formula  case  method  remark  ¹⁷O C_Q [MHz]  quadrupolar asymmetry
amorphous InGaZnO4 with a low mass density of 4.75 g cm⁻³  O atom (bonded to 1 In, 1 Ga and 2 Zn; 3.73 Å from the defect) at an O vacancy holding two H (charge +2; as one H on metal and a hydroxyl; the missing O was bonded to 2 In and 1 Zn; nearest metals In at 2.0 Å, Zn at 2.5 Å, Zn at 2.8 Å, Zn at 3.7 Å and Ga at 4.0 Å)  r²SCAN  such values missed their lab check; a learned potential made the glass; includes a lasting rearrangement of the glass  3.74  0.69